First-principles data

Nb2WCN2 (space group No. 46) was studied in PBE, where its density of states within about 0.4 eV of the Fermi level equals 0.130 states/eV per atom and its energy relative to the Amm2 order equals 5.212 meV/atom. HfNbCN (space group No. 5) was studied in r2SCAN, where its density of states within about 0.4 eV of the Fermi level equals 0.309 states/eV per atom and its energy relative to the R3m order equals -2.683 meV/atom. Within PBEsol, PdSe2 (palladium diselenide) (space group No. 205) (uniaxial [111] strain of -3%) is found to have a density of states within about 0.4 eV of the Fermi level of 0.556 states/eV per atom, an energy relative to the unstrained cell of 4.081 meV/atom and a uniaxial stress, positive in tension of -2.259 GPa. Experimentally, unstrained MnAu (distorted CsCl type, P4/mmm) has an ordered moment of 3.5 μB (for Mn). Within PBE, MnAu (space group No. 221) (fixed MnZn cell) is found to have a density of states within about 0.4 eV of the Fermi level of 0.594 states/eV per atom and a largest spin moment on one atom of 3.522 μB. Within PBE, ReAl6 (space group No. 63) (uniaxial [100] strain of +0.8%) is found to have a density of states within about 0.4 eV of the Fermi level of 0.245 states/eV per atom. Within PBEsol, TaCo4Al (space group P-3m1) (no spin) is found to have a density of states within about 0.4 eV of the Fermi level of 1.276 states/eV per atom and an energy relative to the ferromagnetic start of 11.93 meV per Co atom. Mg2La (space group Immm) was studied in PBE, where its density of states within about 0.4 eV of the Fermi level equals 0.881 states/eV per atom and its energy relative to the Cmcm structure equals -32.66 meV/atom. Within PBEsol, Ag3AsO4 (space group P-43n) (remark: doubtful) is found to have a density of states within about 0.4 eV of the Fermi level of 0.110 states/eV per atom.